First-principles data

## W at the Rh/β-Si3N4 coincidence phase boundary, (111) plane of Rh against (0001) plane of β-Si3N4, 1 solute per 1.56 nm², 25:3 surface unit cell match, twist angle 30°, Si3N4 strain 2% and 2%
r2SCAN meta-GGA results
remark: not checked against measurements; an idealized interface, with no sites tried inside the Si3N4; the host has moments that may be an artifact; may not be fully relaxed; includes a transfer of charge that parted faces wouldn't have
E_seg^FS, solute from a bulk substitutional site in Rh to the Si3N4 fracture surface (negative = binding): 3.37 eV

## S solute atom at the Σ3 (111) symmetric tilt grain boundary about [1-10] in fcc Rh, A = 0.75 nm² per solute
r2SCAN meta-GGA results
remark: not checked against measurements; the host has moments that may be an artifact
segregation energy to the free surface, referenced to a substitutional solute in bulk Rh, most favourable site on either fracture surface (negative favours segregation): -3.51 eV